formula, symmetry, system, functional, remark, result
BaLaCuS3, Pnma, "(001) surface, ending in Ba over S, from the bulk band edges", DFT-HSE06, -, ionisation energy 4.03 eV
La4N2Se3, "C2/c, #15", native selenium interstitial, DFT-HSE06, -, transition level (2+/0) above E_v 0.86 eV; transition level (2+/0) below E_c 1.53 eV; transition level (0/2-) above E_v 1.74 eV; transition level (0/2-) below E_c 0.65 eV
(10-12) InSiSe3 surface, "P-31m, #162", "outermost layer Se, subsurface Se, InSi, Se and Se, from the bulk band edges", DFT-HSE06, -, ionisation energy 6.31 eV
Ba3Sn2P4, "P21/c, #14", -, r2SCAN+rVV10, -, energy above the convex hull 0.0 meV per atom; cohesive energy E_c 4.05 eV per atom; density ρ 4.63 g cm⁻³; heat of formation with spin-orbit effects included -0.963 eV per atom
titanium dioxide (TiO2), "I41/amd, #141", "hafnium diffusing interstitially, anatase, q=+4", DFT-HSE06, -, 3D migration energy barrier E_m 2.11 eV
(001) ScPdGa2 surface, "Cmcm, #63", "outermost layer Ga, subsurface ScPd", DFT-r2SCAN, -, displacement of surface gallium atoms away from the middle of the slab -0.24 Å
iridium triarsenide (IrAs3), "Im-3, #204", iridium monovacancy, r2SCAN with HSE06 band edges, further charges may be stable, unpaired-spin count for q = -2 1; unpaired-spin count for q = -3 0.00
sapphire (alumina), -, defect pair of substitutional carbon on the aluminum site and substitutional gallium on the aluminum site, PBE0, C_Al–Ga_Al(-1) has rearranged away from the named sites, metastable acceptor level (0/-) above E_v 5.16 eV
15R-zinc sulfide, -, "antisite sulfur on the zinc sublattice, position 3a, x/a = 0, y/b = 0, z/c = 0", DD-RSH-CAM, -, double donor level (2+/+) above E_v 0.43 eV; double donor level (2+/+) below E_c 3.70 eV; donor level (+/0) above E_v 1.12 eV; donor level (+/0) below E_c 3.02 eV; acceptor level (0/-) above E_v 2.63 eV; acceptor level (0/-) below E_c 1.50 eV
orthorhombic germanium selenide, -, substitutional nitrogen on the selenium site, DFT-HSE06, -, donor level (+/0) above E_v 0.12 eV; donor level (+/0) below E_c 1.25 eV; acceptor level (0/-) above E_v 0.20 eV; acceptor level (0/-) below E_c 1.17 eV
ordered Ga0.2Al0.8P, "Imm2, #44", "gallium monovacancy, in the growth regime where the defect forms most readily", r2SCAN with HSE06 band edges, further charges may be stable, "formation energy (charge +3, Fermi level at VBM) 1.04 eV; formation energy (charge +2, Fermi level at VBM) 1.90 eV; formation energy (charge +1, Fermi level at VBM) 2.60 eV; formation energy (charge 0, Fermi level at VBM) 4.26 eV; formation energy (charge -1, Fermi level at VBM) 4.81 eV; formation energy (charge -2, Fermi level at VBM) 6.18 eV"
(20-1) Ce3Si2S8Br surface, "C2/c, #15", "outermost layer S, subsurface S, S and S", DFT-r2SCAN, -, surface energy 0.38 J/m2
C0.931Si0.069, Fd-3m, random alloy, DFT-HSE06, -, theoretical electronic band gap 4.08 eV
alpha-magnesium orthosilicate, -, "substitutional lithium on the magnesium site, position 4a, x/a = 0, y/b = 0, z/c = 0", DFT-HSE06, further charges may be stable, acceptor level (0/-) above E_v 0.87 eV; acceptor level (0/-) below E_c 5.83 eV
Sr2ZnS3, Pnma, "Zn on Sr's site, site 4c at 0.24 0.25 0.96, in the growth that favours it most", r2SCAN with HSE06 band edges, further charges may be stable, defect formation enthalpy with the Fermi energy at midgap 1.35 eV
monoclinic zirconia, "P21/c, #14", defect pair of substitutional calcium on the zirconium site and substitutional fluorine on the oxygen site, DFT-HSE06, the host may rearrange around Ca_Zr–F_O(+1), total magnetic moment in charge state +1 0 μ_B
scandium(III) telluride (Sc2Te3), "Fddd, #70", "substitutional oxygen on the tellurium site, 16e (0.38, 0.12, 0.12), under optimal growth conditions for forming this defect", r2SCAN+rVV10 with HSE06 band edges, -, "formation energy (charge 0, Fermi level at VBM) 1.28 eV"
Lu2S2BrCl, "Pmm2, #25", -, r2SCAN+rVV10, -, distance of closest approach between atoms of different layers 3.76 Å
stannous fluoride (SnF2), "P-3m1, #164", -, DFT-HSE06, -, theoretical E_g (monolayer) 4.38 eV
(-113) Ca4GeN4 surface, "P-1, #2", "outermost layer CaN, subsurface Ca3GeN3, from the bulk band edges", DFT-HSE06, -, ionisation energy 3.81 eV
YCuS2, "Pnma, #62", native copper interstitial, DFT-HSE06, -, donor level (+/0) above E_v 2.61 eV; donor level (+/0) below E_c 0.06 eV
β-gallium oxide, -, defect pair of substitutional carbon on the oxygen site and substitutional magnesium on the gallium site, DFT-HSE06, C_O–Mg_Ga(+5) has rearranged away from the named sites; C_O–Mg_Ga(+5) may not be converged; the host may rearrange around C_O–Mg_Ga(+5); C_O(+5) may not be converged, E_b for Fermi level at the host's own trapped hole's level (positive means attraction) 3.80 eV
(010) MgRh3 surface, "Imm2, #44", "outermost layer 2 Rh, subsurface MgRh", DFT-r2SCAN, -, workfunction 5.15 eV
(10-14) SrMn(CO3)2 surface, "R-3, #148", "outermost layer O, subsurface O and SrMnC2O2, from the bulk band edges", DFT-HSE06, -, CBM depth below vacuum 0.75 eV